Calculated properties

Within HSE06 ΔSCF on r2SCAN geometries, the nitrogen–silicon complex (NO–SiY) in cubic O3Y2 [Ia-3, cubic] (charge 0, on the Y site with 6 O at 2.25 to 2.33 Å, atom: N with 1 Si at 1.74 Å and 3 Y at 2.43 to 2.48 Å, part of the defect) (remark: such values missed their lab check) is found to have a N 1s core-level shift with respect to N_O in the -1 charge state of 1.20 eV.